| crystal | space group | system | method | calculated band gap [eV] |
|---|---|---|---|---|
| N2SeS2O2 | No. 15 | at 1.5 GPa | rVV10 | 1.09 |